DFT results

MVS gives Ru₂Co₄NiPtAl₈ [I4/mmm, no. 139] a calculated bandgap of 0.00 eV.

r²SCAN+rVV10 gives a (110)-oriented surface of TaMoNiAl [F-43m, no. 216] (film 8.7 angstroms in thickness) a DOS near EF (about ±0.2 eV) of 0.676 states/eV per atom.

MACE-MPA-0 (machine-learned potential) predicts that UFeAs₂ [P4/nmm, no. 129] has an average volume per atom of 17.7 Å^3/atom.

r2SCAN meta-GGA gives Pd₃PtSn₈ [Pm-3m, no. 221] a density of 8.868 g/cm³, an average nearest-neighbor distance ⟨dNN⟩ of 2.812 Å, a lattice constant a of 6.496 Å, an average distance between Pt and its 8 nearest neighbours of 2.815 Å and an average distance between Pd and its 8 nearest neighbours of 2.812 Å.

HSE06 hybrid DFT gives Vac_Cr× in TaWCr₄ [F-43m, no. 216] (supercell size: 24 atoms) a DOS near EF (about ±0.4 eV) of 0.645 states/eV per atom.

SCAN0 gives SnGeSSe [Pm, no. 6] a calculated largest spacing between adjacent energy levels near the Fermi level of 1.402 eV and a calculated highest occupied to lowest unoccupied eigenvalue gap of 1.402 eV.

DFT (PBEsol) predicts that S_N (site 3 of 3) in Mg₃MoN₄ [Pmn2₁, no. 31] (site fraction 1/16) has a M_tot per cell of 0.999 μB and a maximum atom-resolved spin moment of 0.572 μB.

r2SCAN meta-GGA gives Pd₆Ni₂AgSn₃ [C2/m, no. 12] (remark: doubtful: it includes the strain energy of another functional's geometry) an energy relative to the composition-weighted average of Pd₂NiSn and Pd₂AgSn in their P4/mmm forms of 6.162 meV atom⁻¹.

DFT-LDA gives Sbᵢ× in Ba₂MgSbO₆ [Fm-3m, no. 225] (30-atom simulation cell, with respect to the elemental phases) (remark: doubtful: it includes the strain energy of another functional's geometry) a defect formation enthalpy ΔHf of 0.33 eV.

DFT (PBEsol) gives a (100)-oriented surface of LaFeSi₂ [Cmcm, no. 63] (film 6.2 angstroms in thickness) a magnetization M of 0.33 μ_B/atom.

MACE-MPA-0 (machine-learned potential) gives Taᵢ× in Ta₂CSi [P6₃/mmc, no. 194] (32-atom simulation cell, with respect to the elemental phases) a defect formation enthalpy ΔHf of 1.96 eV.

r2SCAN meta-GGA gives Ta8Nb2C7S [Cc] (far pair) a DOS near EF (about ±0.4 eV) of 0.344 states/eV per atom and a pair interaction energy E_int (negative values indicate attraction) of -0.382 eV.